Simulation summary

wurtzite-structure GaN containing 25 at.% zinc and 25 at.% germanium relative to total cations, 0 GPa, Ga₂₄Zn₁₂Ge₁₂N₄₈ quasirandom supercell, single configuration / GGA-PBEsol (remark: not checked against measurements) / ε_⊥^S (static, E ⊥ c): 11.29 / ε_∥(0) for E ∥ c at fixed strain: 12.26